Calculated properties

According to r²SCAN+U+rVV10, (NH4)2Cu(PO3F)2·2H2O in C2/m has a net magnetic moment of 0.0 μB per atom.
At the r²SCAN+U level, Rb4NpO5 in I4 shows a net magnetic moment of 0.0 μB per atom.
At the r²SCAN level, Nb3NiN in Cmcm shows a net magnetic moment of 0.1 μB per atom.
According to r²SCAN+U, La4Co3FeO12 in P-1 has a net magnetic moment of 0.5 μB per atom.
At the r²SCAN+rVV10 level, Cr2SbTe6 in P-31m shows a net magnetic moment of 0.0 μB per atom.
According to r²SCAN, WMn4Al in F-43m has a net magnetic moment of 0.0 μB per atom.
According to r²SCAN+U, Cs2TlMoF6 in Fm-3m has a net magnetic moment of 0.3 μB per atom.
According to r²SCAN, Cr3FeCo4 in I4/mmm has a net magnetic moment of 0.0 μB per atom.
According to r²SCAN+rVV10, K2U2SnSe6 in C2/m has a net magnetic moment of 0.4 μB per atom.
According to r²SCAN, Li5OsO6 in C2/m has a net magnetic moment of 0.0 μB per atom.
At the r²SCAN+rVV10 level, Sr2US4 in Pbam shows a net magnetic moment of 0.3 μB per atom.
According to r²SCAN, Mn3Al2B2 in Cmmm has a net magnetic moment of 0.0 μB per atom.